| Compound | Space group | System | Theory | Result |
|---|---|---|---|---|
| Pd6Ag2P | Fm-3m | - | isotropic Eliashberg theory in r²SCAN | superconducting critical temperature T_c from the isotropic Eliashberg equations 0.0 K |
| Al8BC5 | R-3m | - | isotropic Eliashberg theory in r²SCAN | superconducting critical temperature T_c from the isotropic Eliashberg equations 0.0 K |
| HfTi3C4 | R-3m | spin-orbit: if heavy | Eliashberg theory (on r²SCAN's linear response, with PBEsol's spin-orbit correction) | superconducting critical temperature T_c from the isotropic Eliashberg equations 0.0 K; r2SCAN superconducting critical temperature from the anisotropic Eliashberg equations with any spin–orbit coupling (SOC) correction applied 0.0 K; λ_e-ph 0.21; ω_log (r2SCAN, with any SOC correction) 45.9 meV; Sommerfeld coefficient γ (r2SCAN, SOC-corrected where applicable) 2.78 mJ/(mol K²); electron–phonon coupling constant times mean square phonon energy (r2SCAN, including any spin–orbit correction) 630 meV² |
| Zr3GaN | Cmcm | - | isotropic Eliashberg theory in r²SCAN | superconducting critical temperature T_c from the isotropic Eliashberg equations 0.4 K |
| TiNbB | Cmcm | - | isotropic Eliashberg theory in PBEsol | superconducting critical temperature T_c from the isotropic Eliashberg equations 4.3 K |
| MgTi4N5 | C2/m | spin-orbit: if heavy | isotropic Eliashberg theory in r²SCAN | superconducting critical temperature T_c from the isotropic Eliashberg equations 10.6 K |
| PrPdSn | P-62m | - | isotropic Eliashberg theory in r²SCAN | superconducting critical temperature T_c from the isotropic Eliashberg equations 0.0 K |
| Zr3Co3Al | Cmcm | - | isotropic Eliashberg theory in r²SCAN | superconducting critical temperature T_c from the isotropic Eliashberg equations 0.8 K |